First-principles data

According to rev-vdW-DF2 on r²SCAN+rVV10 geometries, the reaction Zn-O + CH3OH → Zn-OCH3 + H-O of one molecule with one Zn-O bond in amorphous InGaZnO4 (lowest found in a search over such bonds) (remark: the same calculation in r2SCAN+rVV10 missed its lab check on reaction energies; a learned potential made the glass; the search is unsure in glasses with a metal; the attacked bond doesn't fully break) has a reaction energy (from the free gas and the empty glass, negative if favourable) of 0.46 eV.

At the PBE0-D3(BJ) on r²SCAN+rVV10 geometries level, the reaction Sn-O + H2 → Sn-H + H-O of one molecule with one Sn-O bond in a-SnO2 (lowest found in a search over such bonds) (remark: barely checked against measurements; a learned potential made the glass; probably about 0.2 eV too low, to judge by coupled cluster on molecules; the search is unsure in glasses with a metal; reducing the cations instead may be far more favourable; the attacked bond doesn't fully break; the H passes by way of another atom) shows a transition-state energy (relative to the free gas and the empty glass) of 0.32 eV.

According to LDA, a coherent, periodic multilayer of rock-salt-type MgO and CaO with layers parallel to (111) (3 and 1 cation planes in turn, stress-free, space group R-3m, pseudocubic axes a ≤ b ≤ c) (remark: not checked against measurements) has a lattice constant a of 4.306 Å, a lattice constant b of 4.306 Å, a lattice constant c of 4.306 Å, a volume per formula unit of 19.96 Å³ and a largest deviation of a cell angle from 90° of 0.2 degrees.

At the PBEsol ΔSCF on HSE06+D3(BJ) geometries level, an O atom (bonded to 4 Hf at 2.02 to 2.70 Å; 2.3 Å from the defect's centre; 4.7 Å into the amorphous HfO2 from the interface) at an O vacancy (charge 0; 5.1 Å into the amorphous HfO2 from the interface) in a stack of amorphous HfO2 on monolayer MoS2 (remark: atoms' shifts narrowly missed their lab check; one small model of the interface) shows a core-level O 1s binding-energy shift (relative to the mean line inside the amorphous HfO2 without the defect) of 0.33 eV, an initial-state part of the O 1s shift (relative to the mean line inside the amorphous HfO2 without the defect) of 0.44 eV and a final-state (screening) part of the O 1s shift (relative to the mean line inside the amorphous HfO2 without the defect) of -0.11 eV.

According to binary-encounter-Bethe (BEB) theory on G0W0 levels//ωB97X-D3(BJ), gaseous InCl2(NEt2) (name: dichloro(diethylamido)indium) (remark: not checked against measurements) has an electron energy at the peak of the ionization cross section of 74 eV.

According to HSE06-D3(BJ) on r²SCAN+rVV10 geometries, the MoSSe/MoSSe bilayer (AbA BcB, bottom layer Se-Mo-S, top layer S-Mo-Se, both read upward) (at +4% biaxial strain, sites lettered from the bottom, anions in capitals) (remark: not checked against measurements) has an electrostatic potential step (vacuum above minus below) of -69.7 mV.

According to r²SCAN+rVV10, the etch step SOCl2(g) → Cl (on 1 Hf) + SOCl (on 1 Hf and 1 O), with the surface's O-Hf formed, and Hf-O parted (SOCl2 breaking its S-Cl bond) on clean surface of amorphous HfO2 (1.19 nm² cell) (remark: not checked against measurements; one patch of a glass that a learned potential made) has an activation barrier (from the adsorbed state) of 0.32 eV, a transition-state energy (relative to the separated reactants) of -1.08 eV and a reverse barrier of 1.80 eV.

At the PBEsol on HSE06 geometries level, a pair made of a vacancy on the Al sublattice and interstitial H (V_Al–H_i) in theta-Al2O3 (charge 0, spin 1, on the Al site with 4 O at a mean 1.77 Å, about C1 symmetry, nucleus: O with 3 Al at 1.80 to 1.94 Å, 4.78 Å from the atom with the most spin) shows an isotropic ¹⁷O hyperfine coupling a of -14.7 MHz, an axial ¹⁷O hyperfine coupling b (A∥ = a + 2b) of -31.3 MHz, a quadrupole coupling eQVzz/h of ¹⁷O of -4.70 MHz and a net spin on the atom (in its Voronoi cell) of 0.392 electrons.

At the rev-vdW-DF2 level, the band of the symmetric Mo-Cl stretch of Cl bonded to Mo (one mode per cell) at the reacting site before the step O-MoCl4* + BEt3 → O-MoEtCl3* + BEt2Cl (earlier: MoCl5 binds at O-H and loses Cl as HCl) on α-cristobalite SiO2(101) with a single-silanol density of 4.9 nm⁻² (1.6 nm² cell) (remark: such values missed their lab check in r2SCAN+rVV10; less sure, as it couples to atoms that were held) shows a harmonic wavenumber of 391 cm-1.

According to r²SCAN ΔSCF on r²SCAN+rVV10 geometries, a Si atom (in C3H9Si; bonded to 3 C, and to F of the surface) of reacted SiMe3Cl (split into C3H9FSi (with F from the slab, with no bond to the surface) and Cl (on In)) on In2O3(111) (bixbyite, fluorinated, bridging F at 3.4 nm⁻²) (coverage 0.56 per nm²) (remark: not checked against measurements; other products may be lower) has a core-level Si 2p3/2 binding-energy shift (relative to Si bonded to 3 C and Cl in gaseous SiMe3Cl) of 0.28 eV, an initial-state part of the Si 2p3/2 shift (relative to Si bonded to 3 C and Cl in gaseous SiMe3Cl) of 0.97 eV and a final-state (screening) part of the Si 2p3/2 shift (relative to Si bonded to 3 C and Cl in gaseous SiMe3Cl) of -0.69 eV.

At the PBEsol ΔSCF on r²SCAN+rVV10 geometries level, an N atom (in C8H23N2Si; bonded to H, 2 C and Si) of reacted SiH2(NEt2)2 (turned into C8H23N2Si (with H from the slab, on Ru)) on Ru(0001) surface with a monolayer of hydrogen adsorbed at fcc hollow sites (coverage 0.63 per nm²) (remark: not checked against measurements; other products may be lower) shows a core-level N 1s binding-energy shift (relative to N bonded to 2 C and Si in gaseous SiH2(NEt2)2, after adding the adsorbate-free surface's work function) of 2.19 eV.

At the harmonic transition-state theory on RPBE//rev-vdW-DF2 level, the reaction IrCl* → Ir* + Cl* on Al/Ir-terminated IrAl(110) precovered with 3.9 I per nm² (1.02 nm² cell) shows a log10 of the forward rate constant in s⁻¹ (200 °C) of 7.1, a log10 of the forward rate constant in s⁻¹ (300 °C) of 8.1, a log10 of the forward rate constant in s⁻¹ (400 °C) of 8.8 and a log10 of the backward rate constant in s⁻¹ (300 °C, per site at unit coverages) of 10.3.

At the ωB97X-D3(BJ) level, the TS of the protolysis MoCl2I2(g) + HI(g) → MoClI3(g) + HCl(g) (triplet path) shows a Mo-Cl distance (breaking bond) of 2.43 Å, a Mo-Cl Mayer bond order (breaking bond) of 0.65, a H-I distance (breaking bond) of 2.07 Å, a H-I Mayer bond order (breaking bond) of 0.32, a Mo-I distance (forming bond) of 2.76 Å and a Mo-I Mayer bond order (forming bond) of 0.79.

According to r²SCAN-D4/SMD//B3LYP-D4, Si–O bond cleavage in SiF3-OGe(OH)3 (a cluster model of SiGe oxide) by H3PO4 in aqueous solution (3 further explicit waters, etchant at 1 mol/L, associative path) (remark: this method missed its lab check) has a Gibbs energy barrier at 25 °C (largest rise from the reactants or any minimum reached first) of 38.7 kJ/mol and a log10 of the Eyring rate per bond in s⁻¹ (25 °C, 1 mol/L of etchant) of 6.0.

According to transition-state theory on HSE06-D3(BJ)//r²SCAN+rVV10 with a ωB97M-V cluster correction, the reaction Si-H* + WCl5 → Si-WCl4* + HCl (ligand exchange on a hydrogen-ended surface) on H-terminated Si(100)-(2×1) with one H per dimer atom (1.18 nm² cell) (remark: not checked against measurements) has a log10 of the rate of crossing the barrier in s⁻¹ (from the gas at 1 Torr, per free site, 100 °C) of -2.4, a log10 of the rate of crossing the barrier in s⁻¹ (from the gas at 1 Torr, per free site, 200 °C) of -1.9, a log10 of the rate of crossing the barrier in s⁻¹ (from the gas at 1 Torr, per free site, 300 °C) of -1.5, a log10 of the rate of crossing the barrier in s⁻¹ (from the gas at 1 Torr, per free site, 400 °C) of -1.2, a log10 of the rate constant of crossing the barrier in s⁻¹ (from the adsorbed state, 100 °C) of -1.6 and a log10 of the rate constant of crossing the barrier in s⁻¹ (from the adsorbed state, 200 °C) of 1.4.

At the r²SCAN+rVV10 level, SnSSe (Se/Sn/S, bottom to top) atop monolayer SnS2, AbC CaB stacking (sites lettered from the bottom, anions in capitals, strained to a common lattice) (remark: not checked against measurements) shows an energy relative to AbC AbC stacking of 74.15 meV per unit cell, an interlayer spacing between the facing atomic planes of 3.825 Å and an electrostatic potential step (vacuum above minus below) of -319.5 mV.

At the optB86b-vdW on r²SCAN geometries level, vacancy-mediated migration of Ag in VN (space group P-6m2) (on V's site, paired with a vacancy of V) (remark: the same calculation in r2SCAN missed its lab check; a structure wasn't relaxed in its final electronic state) shows an activation energy of diffusion at a fixed vacancy concentration of 2.34 eV.

At the PBE0-D3(BJ)/SMD//B3LYP-D4 level, the aqueous cleavage of the Si-Ge bond of Si(GeH3)3-GeH3 (a cluster model of SiGe) by water (helped by NH3) (3 further explicit waters, etchant at 1 mol/L, associative path) (remark: this method missed its lab check; ωB97M-V's barriers for Ge and SiGe are far above those from measured etch rates) shows a Gibbs energy barrier at 25 °C (largest rise from the reactants or any minimum reached first) of 88.3 kJ/mol and a log10 of the Eyring rate per bond in s⁻¹ (25 °C, 1 mol/L of etchant) of -2.7.

According to r²SCAN+rVV10//rev-vdW-DF2, the dissociation of adsorbed IrF5 into adsorbed IrF4 and F on Ir(100) (remark: the same calculation in rev-vdW-DF2 missed its lab check) has an activation barrier from the adsorbed reactant of 0.59 eV.

At the r²SCAN molecular dynamics level, one impact of a neutral 25 eV Xe atom on Mo(110)-(2×1)-O, 0.5 ML O in threefold hollow sites (incident along the normal, aimed at a point 0.1 Å from the highest Mo atom, on a line that passes 1.77 Å from O 1.1 Å above the top and 1.78 Å from O 1.1 Å above the top, slab at 0 K, depths below the host's highest atom, negative above it) (remark: one trajectory, not a mean) shows a kinetic energy of the projectile (at 73.3 fs) of 1.56 eV, a kinetic energy of the projectile (at 115.2 fs) of 1.07 eV, a kinetic energy of the projectile (at 199.2 fs) of 1.47 eV, a kinetic energy of the projectile (at 282.2 fs) of 1.72 eV, a kinetic energy of the projectile (at 360.2 fs) of 1.65 eV and a kinetic energy of the projectile (at 444.2 fs) of 1.46 eV.

According to r²SCAN+rVV10, the band of the Si-O stretch of O bonded to Hf and Si (mixed with the Hf-O stretch of O bonded to Hf and Si; one mode per cell) at the reacting site after the step O-H* + HfCl4 → O-HfCl3* + HCl on β-Si3N4(0001) with 6.0 OH/nm² and 6.0 NH/nm² (1.5 nm² cell) (remark: not checked against measurements; the product may have lower forms) has an infrared intensity (per cell, field normal to the surface) of 340 km/mol.

According to PBE0-D3(BJ)//ωB97X-D3(BJ), H⁻ formation from gaseous MgH(NiPr2) by electron-induced ion-pair dissociation, leaving a rearranged Mg(NiPr2)⁺ fragment (remark: not checked against measurements) has a thermochemical threshold energy at 0 K of 8.75 eV.

According to r²SCAN+rVV10, an isolated slab with 6 metal-atom layers built from bulk P42/nmc HfO2 in the (101) orientation (indexed on a 3.6 × 3.6 × 5.2 Å cell, with 2 H2O taken up on each face, doped with 2 Gd for Hf and 1 O vacancy per 45 Å² cell, dopants in the second cation layer at the face with the lower vacuum level before doping) (remark: not checked against measurements; sensitive to the arrangement of H) has a mean change on doping in the bond vectors of cation layer 1 (counted from the face with the higher vacuum level before doping) of 0.02 Å, a mean change on doping in the bond vectors of cation layer 2 (counted from the face with the higher vacuum level before doping) of 0.04 Å, a mean change on doping in the bond vectors of cation layer 3 (counted from the face with the higher vacuum level before doping) of 0.05 Å, a mean change on doping in the bond vectors of cation layer 4 (counted from the face with the higher vacuum level before doping) of 0.14 Å, a mean change on doping in the bond vectors of cation layer 5 (counted from the face with the higher vacuum level before doping) of 0.48 Å and a mean change on doping in the bond vectors of cation layer 6 (counted from the face with the higher vacuum level before doping) of 0.52 Å.

According to r²SCAN-D4/SMD//B3LYP-D4 with no outer waters, the aqueous conversion of [La(C2HO4)(H2O)7]²⁺ (capped square antiprismatic, singlet, ligand bound by 2 carboxyl O, protonated at carboxyl O) to [La(C2HO4)(H2O)6]²⁺ (dodecahedral, singlet, ligand bound by 2 carboxyl O, protonated at carboxyl O) (balanced by liquid water; ligand, in any protonation state: oxalate) (remark: not checked against measurements) has a standard Gibbs energy change at 25 °C of 1.4 kJ/mol.